Computed values

crystal; system; method; remark; transition level above valence band of amorphous InGaZnO4 (+1/0) [eV]; transition level below conduction band of amorphous InGaZnO4 (+1/0) [eV]; transition level above valence band of amorphous SiO2 (+1/0) [eV]; transition level below conduction band of amorphous SiO2 (+1/0) [eV]
Ga_Si near the a-SiO₂/a-InGaZnO₄ interface (model 2); d = 2.8 Å from interface 1 into a-SiO₂, local coordination 4 × O; HSE06; "one site in one model; a metastable level; involves a charge at which the stack's own anions bond to each other; this method missed its lab check"; 0.79; 1.84; 2.11; 5.37